Simulation summary

We ran PBEsol on Ag on Mo's site at the 1/2⟨111⟩ 71° mixed dislocation in Mo (Im-3m) (Burgers vector 1/2⟨111⟩, line along ⟨111⟩, glide plane (110), one defect per 8.1 Å of line) (remark: the same calculation in r2SCAN missed its lab check in other metals) and found that its defect–dislocation interaction energy, with attraction counted as positive is 0.86 eV.